1. thermal (non-plasma) ALD of Ni on Ni(111), a Ni(CH2CHCH2)Cp half-cycle followed by a H2 half-cycle, doses: 10 Pa for 2 s then 100 Pa for 10 s, with 5 s purges: a mean-field microkinetic model on optB88-vdW//rev-vdW-DF2 (worse than guessing on published processes) (remark: this model missed its lab check; the model has no sink for the precursor's carbon, so any that stays limits growth; self-limited growth, with solid C favoured) net Ni growth per cycle at 200 °C 0.40 atoms/nm²
2. NiAl growth by thermal ALD (Ni(C5H5)(NO) → AlH(CH3)2) on NiAl(110) with Al/Ni termination, doses: 10 Pa for 2 s then 100 Pa for 10 s, with 5 s purges: a mean-field microkinetic model on RPBE//rev-vdW-DF2 (worse than guessing on published processes) (remark: this model missed its lab check; the model has no sink for the precursor's carbon, so any that stays limits growth; saturation is unsure, as dense layers rebuild the surface; the cycles deposit an excess of the co-reactant's metal, with solid Al2O3 favoured; the co-reactant alone keeps depositing its own metal) net Ni growth per cycle at 400 °C 0.047 atoms/nm²
3. thermal ALD of NiSi on Ni/Si-terminated NiSi(010) (axes b < a < c) from Ni(EtCp)2, then SiCl4, then H2, doses: 10 Pa for 2 s then 100 Pa for 10 s then 100 Pa for 10 s, with 5 s purges: a mean-field microkinetic model on optB88-vdW//rev-vdW-DF2 (worse than guessing on published processes) (remark: this model missed its lab check; growth from the precursor alone may be false; the model has no sink for the precursor's carbon, so any that stays limits growth; no growth of NiSi; that may be false, as this functional puts deposition too far uphill) net Ni growth per cycle at 100 °C 0.040 atoms/nm², net Si growth per cycle at 100 °C 0.020 atoms/nm²
4. thermal ALD of Ni2Si on Ni-terminated δ-Ni2Si(100) (b < a < c setting) using Ni(CH2CHCH2)2 followed by SiH4, doses: 10 Pa for 2 s then 100 Pa for 10 s, with 5 s purges: a mean-field microkinetic model on rev-vdW-DF2 (worse than guessing on published processes) (remark: this model missed its lab check; growth from the precursor alone may be false; the precursor already loosens a ligand as it lands; the model has no sink for the precursor's carbon, so any that stays limits growth; saturation is unsure, as dense layers rebuild the surface; unlimited, CVD-like growth from an endless supply of gas, off the film's composition, with solid C favoured; the amount may depend on the film's assumed reach) net Ni growth per cycle at 300 °C 580 atoms/nm²